Q: What does r²SCAN on HSE06 geometries give for Mg_B-B_N in h-boron nitride (at the measured lattice, charge +2, spin 1/2, about Cs symmetry, nucleus: B with 3 N at 1.43 to 1.54 Å, 2.45 Å from the atom with the most spin) (remark: in a test radical the isotropic part was over 25% off the all-electron value)?
A: The isotropic component of the boron-11 hyperfine interaction is 9.37 MHz and the dipolar hyperfine coupling T of ¹¹B (A∥ = a_iso + 2T) is -1.09 MHz.